Calculated properties

Si(110) with H termination away from the reaction site, reaction SiH3Cl(g) → SiH3* + Cl* (dissociative adsorption) at two top atoms that surface each other across a trough (bare Si and bare Si), surface cell area 1.25 nm²
functional: r2SCAN+rVV10
bond distance of the new Si-Si bond in the product state: 2.36 Å
product-state bond length of the newly formed Cl–Si bond: 2.09 Å